DFT results

Task: estimate the PBEsol on HSE06 geometries result for a complex of Zr incorporated on the Hf sublattice and F incorporated on the O sublattice in monoclinic HfO2 (charge 0, spin 1/2, on the O site with 3 Hf at a mean 2.08 Å, about C1 symmetry, nucleus: F with 2 Hf at 2.10 to 2.25 Å and 1 Zr at 2.22 Å, part of the defect, 2.22 Å from the atom with the most spin).
Answer: atomic spin population (Voronoi partitioning) 0.045 electrons